ε-dititanium nitride by revTPSS → mean density of states in a window of roughly ±0.4 eV centred on EF 0.499 states/eV per atom
C2 Sb1 Sn1 Zr4 [P-6m2, #187], neutral v(Zr) defect (site 2 of 2), 32-atom simulation cell by PBEsol → mean density of states in a window of roughly ±0.4 eV centred on EF 0.417 states/eV per atom
Pd12 V2 W1 [I4/m, #87] by r2SCAN → mean density of states in a window of roughly ±0.4 eV centred on EF 0.844 states/eV per atom, mixing enthalpy with respect to I4/m VPd4 and I4/m WPd4 -0.954 meV per atom
Ta4SnC2As [P-6m2], Zr substituting for Ta (site 1 of 2), 1 in 16 by PBEsol → mean density of states in a window of roughly ±0.4 eV centred on EF 0.399 states/eV per atom
Pd4 S7 Se1 [P3m1, #156] by rVV10 → mean density of states in a window of roughly ±0.4 eV centred on EF 0.370 states/eV per atom, mixing enthalpy with respect to P-3m1 PdSe2 and P-3m1 PdS2 1.657 meV per atom
Ag2HgSnSe2Te2 [Fmm2], Bi substituting for Hg, 1 in 4 by LDA → mean density of states in a window of roughly ±0.4 eV centred on EF 0.168 states/eV per atom
PtCoO2 [R-3m], P substituting for Co, 1 in 7 by LDA → mean density of states in a window of roughly ±0.4 eV centred on EF 0.512 states/eV per atom, spin polarization near the Fermi level 4.81 %, total spin magnetic moment of the cell 0.486 Bohr magnetons, maximum site-projected spin moment 0.064 Bohr magnetons
NiAs-type titanium(II) sulfide by vdW-DF2 → mean density of states in a window of roughly ±0.4 eV centred on EF 0.869 states/eV per atom
Co1 Ni2 [Immm, #71] by r2SCAN+rVV10 → mean density of states in a window of roughly ±0.4 eV centred on EF 0.897 states/eV per atom, spin polarization near the Fermi level -69.54 %, maximum site-projected spin moment 2.023 Bohr magnetons
Ca1 Se2 Y1 [R-3m, #166], Cl(Se) defect, 1 of 14 replaced by r2SCAN+D3(BJ) → mean density of states in a window of roughly ±0.4 eV centred on EF 0.363 states/eV per atom
La2Ir3AgSb4 [P-4m2] by HSE06 → mean density of states in a window of roughly ±0.4 eV centred on EF 0.363 states/eV per atom
Hf1 P4 V6 [P-6m2, #187] by r2SCAN (remark: doubtful: the average over energy may be far from the value at the Fermi level itself, and can even change the other way) → mean density of states in a window of roughly ±0.4 eV centred on EF 0.787 states/eV per atom
Cu8Al15NiO32 [R-3m] by optPBE-vdW → mean density of states in a window of roughly ±0.4 eV centred on EF 0.476 states/eV per atom, spin polarization near the Fermi level -66.77 %, maximum site-projected spin moment 0.610 Bohr magnetons
WRu3Si2 [P4/mmm], Ge substituting for Si, 5.56% Ge by r2SCAN+SOC (remark: doubtful) → mean density of states in a window of roughly ±0.4 eV centred on EF 0.391 states/eV per atom
Al2 Co2 Ge1 [P-3m1, #164], neutral Al(Ge) defect, 30-atom simulation cell by HSE06 → mean density of states in a window of roughly ±0.4 eV centred on EF 0.468 states/eV per atom
Ge3 Y5 [P63/mcm, #193], Cr(Ge) defect, 1 of 12 replaced by vdW-DF → mean density of states in a window of roughly ±0.4 eV centred on EF 0.727 states/eV per atom, spin polarization near the Fermi level -7.64 %, maximum site-projected spin moment 3.679 Bohr magnetons